crystal	symmetry	case	theory	remark	result
hexagonal Re	P6$_{3}$/mmc	fully relaxed (10$\bar{1}$0)[$\bar{1}$2$\bar{1}$0] shear deformation	DFT (r2SCAN)	in r2SCAN the structure is unstable, or nearly so, even before it's strained	energy increase ΔE relative to the unsheared crystal at 1.4% shear strain 1.5 meV atom⁻¹; energy increase ΔE relative to the unsheared crystal at 3.5% shear strain 9.6 meV atom⁻¹; energy increase ΔE relative to the unsheared crystal at 7% shear strain 37.0 meV atom⁻¹; energy increase ΔE relative to the unsheared crystal at 10.5% shear strain 73.7 meV atom⁻¹; energy increase ΔE relative to the unsheared crystal at 12.2% shear strain 94.2 meV atom⁻¹; energy increase ΔE relative to the unsheared crystal at 14% shear strain 116.1 meV atom⁻¹
orthorhombic nickel germanide NiGe	Pnma	structure type MnP, lattice parameters b < a < c, [100] tensile test under uniaxial stress conditions	DFT (r2SCAN)	-	elastic strain energy per atom under a tensile strain of 1% 0.6 meV atom⁻¹; elastic strain energy per atom under a tensile strain of 2.5% 3.2 meV atom⁻¹; elastic strain energy per atom under a tensile strain of 5% 10.4 meV atom⁻¹; elastic strain energy per atom under a tensile strain of 7.5% 21.8 meV atom⁻¹; elastic strain energy per atom under a tensile strain of 10% 36.1 meV atom⁻¹; elastic strain energy per atom under a tensile strain of 12.5% 52.9 meV atom⁻¹
cubic Pt-Al compound PtAl$_{2}$	Fm$\bar{3}$m	fluorite, sheared on the (111) plane in the [11$\bar{2}$] direction, all other stresses relaxed to zero	DFT (r2SCAN)	past the first instability in r2SCAN	energy increase ΔE relative to the unsheared crystal at 35% shear strain 278.9 meV atom⁻¹
tetragonal Ti-Al compound TiAl$_{3}$	I4/mmm	D022 structure, shear on the (001) plane in the [110] direction, remaining stresses relaxed to zero	DFT (r2SCAN)	past the first instability in r2SCAN	energy increase ΔE relative to the unsheared crystal at 21% shear strain 197.4 meV atom⁻¹; energy increase ΔE relative to the unsheared crystal at 22.8% shear strain 226.0 meV atom⁻¹; energy increase ΔE relative to the unsheared crystal at 24.5% shear strain 254.6 meV atom⁻¹; energy increase ΔE relative to the unsheared crystal at 28% shear strain 308.8 meV atom⁻¹